At the r²SCAN level, the P-decorated Σ3(110) twist GB in bcc-Mo (solute in place of Mo, solute density per area 1.19 nm⁻²) shows a shortest P–Mo interatomic distance of 2.59 angstrom, a Bader charge of the P solute of -1.07 e and a GB expansion along the plane normal, referenced to the clean GB of -0.04 angstrom.